Simulation summary

Crystal & Space group & System & Functional & Remark & Result \\
\hline
Cd₅MgS₆ & C222, #21 & - & DFT (LDA) & - & hole mass (harmonic mean over directions) 0.337 m_e \\
SrAu2GeS2Se2 & P21212 & P21212 order with 46% unlike pairs & SevenNet-0 (machine-learned potential) & doubtful: it relaxed to a cell whose proportions differ from the given one's by over 8% & energy relative to the C2 order -23.02 meV/atom \\
ordered AlP₀.₁₂₅As₀.₃₇₅Sb₀.₅ & C2, #5 & uniaxially strained by +1.5% along [010] & DFT-PBEsol & - & volume 25.7 Å³/atom \\
TiFeO3 & Pm-3m & - & DFT-PBEsol & doubtful & net moment 0.21 μB/atom \\
PtRu₇ & P4/mmm, #123 & - & DFT-PBEsol & - & volume 13.5 Å³/atom \\
Al₂AsIn₄P₅ & P3m1, #156 & - & SevenNet-0+D3(BJ) (machine-learned potential) & - & lowest optical phonon at the zone centre (negative if imaginary) 33.60 cm⁻¹ \\
Zn2MgSi2O7 & P-421m & - & DD-r2SCANH & - & theoretical smallest direct gap 5.929 eV \\
BaNiO₈Se₂ & R3̄, #148 & - & DFT-PBEsol & - & net moment 0.17 μB/atom \\
α-KrF2 & I4/mmm & at 2 GPa & DFT (LDA) & - & mean electron mass 0.77 m_e \\
Co₄Fe₄MnNi & P4mm, #99 & using the MnFe₄Pt₄Ni cell parameters & DFT-PBEsol & - & density of states within about 0.2 eV of the Fermi level 1.177 states/eV per atom; spin polarisation near the Fermi level -66.56 %; largest spin moment on one atom 3.524 μB \\
ZrSi3C2Ge2 & P-4m2 & - & DFT-r2SCAN & - & volume 15.3 Å³/atom \\
Nb3W2 & I4/mmm & - & DFT-HSE06 & - & density of states within about 0.2 eV of the Fermi level 0.739 states/eV per atom \\
As₃InS₆ & Cmc2₁, #36 & - & DFT-r2SCAN & - & mean electron mass 0.35 m_e \\
Pt₂ScZn & P4/mmm, #123 & - & DFT-PBEsol & - & lowest optical phonon at the zone centre (negative if imaginary) 101.6 cm⁻¹ \\
Ag₂PbSSe₂ & Cmc2₁, #36 & - & rSCAN & doubtful: the gap is so narrow that the bands may be crossed or inverted & theoretical smallest direct gap 0.041 eV \\
Be₂MgS₅Zn₂ & R3m, #160 & -2% equibiaxial strain in (101̄0) & SevenNet-l3i5 (machine-learned potential) & - & energy relative to the unstrained cell 6.400 meV/atom; mean in-plane stress, positive in tension -2.813 GPa \\